HSE06 ΔSCF gives an Al atom (bonded to 4 O at 1.74 to 1.85 Å; 3.2 Å from the defect's centre; 1.0 Å into the amorphous Al2O3 from the interface) at an O vacancy with added H (charge +3; 0.4 Å into the amorphous InGaZnO4 from the interface) in a stack of amorphous Al2O3 on amorphous InGaZnO4 (remark: atoms' shifts narrowly missed their lab check; one small model of the interface; includes a wider rearrangement of the stack; an unsure alignment; atoms move off their sites; the passivant doesn't stay bonded at the defect; the frozen core made Al's shifts 12% off in test molecules) a ΔEB(Al 2p) relative to the same atom in the defect-free system of 1.68 eV.
r2SCAN ΔSCF on HSE06 geometries predicts that an Al atom (bonded to 1 F at 1.73 Å and 4 O at 1.80 to 1.96 Å; bonded to the added F; 1.7 Å into the amorphous Al2O3 from the interface) at an O vacancy with added F (charge +1; 1.4 Å into the amorphous Al2O3 from the interface) in a stack of In2O3(001) (bixbyite, Ia-3) with an amorphous Al2O3 overlayer (remark: atoms' shifts narrowly missed their lab check; one small model of the interface; the frozen core made Al's shifts 12% off in test molecules) has an Al 2p CLS vs. mean BE inside defect-free a-Al2O3 of 0.42 eV.
r2SCAN ΔSCF on HSE06 geometries predicts that an Al atom (bonded to 3 N at 1.80 to 2.06 Å and 1 Si at 2.55 Å; 2.7 Å from the defect's centre; 0.6 Å into the Al0.25Ga0.75N from the interface at the N face (000-1) of Al0.25Ga0.75N) at an N vacancy (charge -1; 3.3 Å into the Al0.25Ga0.75N from the interface at the N face (000-1) of Al0.25Ga0.75N) in a stack of polar-oriented Al0.25Ga0.75N with Si3N4 overlayers (remark: atoms' shifts narrowly missed their lab check; one small model of the interface; the frozen core made Al's shifts 12% off in test molecules) has a shift in the aluminum 2p core-electron binding energy from its mean inside the pristine Al0.25Ga0.75N of -1.01 eV.